First-principles data

BN (F-43m), Be on B's site next to C on N's site, in its lowest form at each charge / HSE (remark: not checked against measurements) / relaxation volume (charge -1, Fermi level at the valence band top): 4.8 Å³ / relaxation volume (charge -1, Fermi level at the conduction band bottom): 4.2 Å³ / slope of the formation energy with tensile biaxial strain in the (001) plane (charge -1, Fermi level at the valence band top): -187 meV/% / slope of the formation energy with tensile strain under uniaxial stress along [110] (charge -1, Fermi level at the valence band top, minimum over orientations): -117 meV/% / slope of the formation energy with tensile strain under uniaxial stress along [110] (charge -1, Fermi level at the valence band top, maximum over orientations): -73 meV/%
CuAu-I ordered GaInAs2, Pd-on-Ga substitution, an ordered alloy, in its lowest form at each charge / DD-r2SCAN (remark: the spin is unsure; not checked against measurements) / relaxation volume (charge +1, Fermi level at the valence band top): -1.6 Å³ / relaxation volume (charge +1, Fermi level at the conduction band bottom): 14.3 Å³ / slope of the formation energy with tensile biaxial strain in the (001) plane (charge +1, Fermi level at the valence band top): -91 meV/% / slope of the formation energy with tensile strain under uniaxial stress along [100] of the tetragonal cell (charge +1, Fermi level at the valence band top, minimum over orientations): -111 meV/% / slope of the formation energy with tensile strain under uniaxial stress along [100] of the tetragonal cell (charge +1, Fermi level at the valence band top, maximum over orientations): 22 meV/%
cubic Sc2O3, N-on-O substitution neighboring a Sc vacancy, in its lowest form at each charge / DD-r2SCAN (remark: not checked against measurements) / relaxation volume (charge +4, Fermi level at the valence band top): 10.7 Å³ / relaxation volume (charge +4, Fermi level at the conduction band bottom): 15.9 Å³ / slope of the formation energy with tensile biaxial strain in the (001) plane (charge +4, Fermi level at the valence band top, minimum over orientations): -182 meV/% / slope of the formation energy with tensile biaxial strain in the (001) plane (charge +4, Fermi level at the valence band top, maximum over orientations): -107 meV/% / slope of the formation energy with tensile strain under uniaxial stress along [110] (charge +4, Fermi level at the valence band top, minimum over orientations): -135 meV/% / slope of the formation energy with tensile strain under uniaxial stress along [110] (charge +4, Fermi level at the valence band top, maximum over orientations): -6 meV/%
monoclinic HfO2 (P2_1/c, monoclinic), Sc-on-Hf substitution neighboring Cu at an interstitial site, in its lowest form at each charge / DD-r2SCAN (remark: not checked against measurements) / relaxation volume (charge +1, Fermi level at the valence band top): 5.6 Å³ / relaxation volume (charge +1, Fermi level at the conduction band bottom): 6.8 Å³
4H-SiC (P6_3mc, hexagonal), Mg-on-Si substitution neighboring a native C interstitial, in its lowest form at each charge / DD-r2SCAN (remark: not checked against measurements) / relaxation volume (charge -1, Fermi level at the valence band top): 17.8 Å³ / relaxation volume (charge -1, Fermi level at the conduction band bottom): 17.3 Å³ / slope of the formation energy with tensile biaxial strain in the (001) plane (charge -1, Fermi level at the valence band top): -506 meV/% / slope of the formation energy with tensile strain under uniaxial stress along [100] (charge -1, Fermi level at the valence band top, minimum over orientations): -349 meV/% / slope of the formation energy with tensile strain under uniaxial stress along [100] (charge -1, Fermi level at the valence band top, maximum over orientations): -128 meV/%
Si-I, substitutional Pt atom neighboring a substitutional Sn atom, in its lowest form at each charge / r²SCAN / relaxation volume (charge +1, Fermi level at the valence band top): 10.6 Å³ / relaxation volume (charge +1, Fermi level at the conduction band bottom): 7.8 Å³ / slope of the formation energy with tensile biaxial strain in the (001) plane (charge +1, Fermi level at the valence band top, minimum over orientations): -122 meV/% / slope of the formation energy with tensile biaxial strain in the (001) plane (charge +1, Fermi level at the valence band top, maximum over orientations): -61 meV/% / slope of the formation energy with tensile strain under uniaxial stress along [110] (charge +1, Fermi level at the valence band top, minimum over orientations): -106 meV/% / slope of the formation energy with tensile strain under uniaxial stress along [110] (charge +1, Fermi level at the valence band top, maximum over orientations): -9 meV/%
beta-Ga2O3 (C2/m), Be on Ga's site next to S on O's site, in its lowest form at each charge / r²SCAN (remark: not checked against measurements) / relaxation volume (charge -1, Fermi level at the valence band top): 3.2 Å³ / relaxation volume (charge -1, Fermi level at the conduction band bottom): -4.0 Å³ / slope of the formation energy with tensile biaxial strain in the (001) plane (charge -1, Fermi level at the valence band top): 48 meV/% / slope of the formation energy with tensile strain under uniaxial stress along [100] (charge -1, Fermi level at the valence band top): 30 meV/%
zinc-blende InP (F-43m), S on P's site next to a vacancy of In, in its lowest form at each charge / HSE / relaxation volume (charge -1, Fermi level at the valence band top): -12.7 Å³ / relaxation volume (charge -1, Fermi level at the conduction band bottom): -26.9 Å³ / slope of the formation energy with tensile biaxial strain in the (001) plane (charge -1, Fermi level at the valence band top, minimum over orientations): 39 meV/% / slope of the formation energy with tensile biaxial strain in the (001) plane (charge -1, Fermi level at the valence band top, maximum over orientations): 57 meV/% / slope of the formation energy with tensile strain under uniaxial stress along [110] (charge -1, Fermi level at the valence band top, minimum over orientations): 10 meV/% / slope of the formation energy with tensile strain under uniaxial stress along [110] (charge -1, Fermi level at the valence band top, maximum over orientations): 46 meV/%